Computed values

## Cs3NaSe in Pm-3m
HSE results
E<sub>f</sub>: -0.64 eV atom⁻¹

## WGe2 in P6222
r²SCAN results
E<sub>f</sub>: 0.22 eV atom⁻¹